Simulation summary

ZnMgSe2 [P-4m2]; r2SCAN+rVV10; bulk modulus B_0: 58 GPa
o-Zr3N4; r2SCAN+rVV10; bulk modulus B_0: 211 GPa; vs measured: Zr3N4 (cubic (c-Zr3N4), I-43d): bulk modulus = 219 GPa
CuMn2O6 [P-31m]; r²SCAN; bulk modulus B_0: 186 GPa
Sc3S4 [C2/m]; r2SCAN+rVV10; bulk modulus B_0: 88 GPa
Cd8Dy3 [R-3m]; r2SCAN+rVV10; bulk modulus B_0: 66 GPa
Cu2AgSbS4 [I-42m]; r²SCAN; bulk modulus B_0: 69 GPa
HfSe3 [P2_1/m]; r2SCAN+rVV10; bulk modulus B_0: 39 GPa
PtPdSrAs2 [P2_1/c]; r2SCAN+rVV10; bulk modulus B_0: 104 GPa
Gd2SiI2 [P-3m1]; r²SCAN; bulk modulus B_0: 18 GPa
Sb2TeI [R-3m]; r2SCAN+rVV10; bulk modulus B_0: 23 GPa
Cs3FeBr5 [I4/mcm]; r²SCAN; bulk modulus B_0: 12 GPa
Ca2P6O17 [P2_1]; r²SCAN; bulk modulus B_0: 43 GPa
Ni5Zn2Sn [I4/mmm]; r²SCAN; bulk modulus B_0: 178 GPa
Zr3TaC3N [R3m]; r²SCAN; bulk modulus B_0: 264 GPa
SnSb2Te3 [P3m1]; r2SCAN+rVV10; bulk modulus B_0: 37 GPa
CuKTe2 [P4/nmm]; r²SCAN; bulk modulus B_0: 28 GPa
SnMnMg2O6 [R3]; r²SCAN; bulk modulus B_0: 169 GPa
Sc3MgIn4 [I4/mmm]; r2SCAN+rVV10; bulk modulus B_0: 70 GPa
KSbSe2 [P-1]; r2SCAN+rVV10; bulk modulus B_0: 21 GPa
NbW3 [Fm-3m]; r²SCAN; bulk modulus B_0: 284 GPa
Cs2CdGeTe4 [I-42m]; r2SCAN+rVV10; bulk modulus B_0: 19 GPa
Li2SiSe3 [Cmc2_1]; r²SCAN; bulk modulus B_0: 32 GPa
Ba3WN3 [P63/m]; r²SCAN; bulk modulus B_0: 43 GPa
Al6Ni5 [Immm]; r²SCAN; bulk modulus B_0: 158 GPa
OsNiBa2O6 [P-3m1]; r²SCAN; bulk modulus B_0: 130 GPa
NaCa3RuO6 [R-3c]; r²SCAN; bulk modulus B_0: 113 GPa
V3SnO9 [Cc]; r2SCAN+U; bulk modulus B_0: 63 GPa
Zn2Cr5P6O24 [P-1]; r2SCAN+rVV10; bulk modulus B_0: 149 GPa
Cr4K2O13 [Pc]; r²SCAN; bulk modulus B_0: 16 GPa
ThPd2O4 [I4_1/a]; r²SCAN; bulk modulus B_0: 190 GPa
Cd2MgTe3 [Cc]; r²SCAN; bulk modulus B_0: 39 GPa
CdBa2S3 [Pnma]; r²SCAN; bulk modulus B_0: 45 GPa